{"compound": "InGaZnO4 in the amorphous phase", "system": "O atom (bonded to 1 In, 1 Ga and 1 Zn; to 2 In, 1 Ga and 1 Zn without the defect; 3.44 Å from the defect) at interstitial H (charge -1; as a hydroxyl; nearest metals Zn at 2.6 Å, Ga at 2.7 Å, In at 2.7 Å, Zn at 2.8 Å and Ga at 2.8 Å)", "method": "LAK on r²SCAN geometries", "remark": "such values missed their lab check; a learned potential made the glass; metals trap two of the electrons, and in HSE06 such forms are almost never as stable as charge +1", "quadrupole coupling C_Q of ¹⁷O [MHz]": 4.08}